Simulation summary

compound  symmetry  functional  remark  energy relative to the trigonal prismatic (2H) structure [meV/atom]
3R-WS2  R3m  LDA  doubtful: it includes the strain energy of another functional's geometry  1.27